Calculated properties

With HSE06, we obtain for an undercoordinated Si atom with a dangling bond and bonds to one Ge and two Si near the interface of nitrogen-incorporated SiO2 on Si0.75Ge0.25(110) constrained in plane to the Si lattice (located in Si0.75Ge0.25, interface 2 at a distance of 1.0 Å) (remark: one site in one model; one charge is only metastable; this method failed its lab check on Si and SiC) a thermodynamic charge transition level ε(+1/0) referenced to the Si0.75Ge0.25 valence band maximum of -0.13 eV, a thermodynamic transition level (+1/0), energy below the conduction band edge of Si0.75Ge0.25 of 1.02 eV, an Et − Ev (+1/0), a-SiO2 of 3.77 eV and a thermodynamic transition level (+1/0), energy below the conduction band minimum of amorphous SiO2 of 3.70 eV.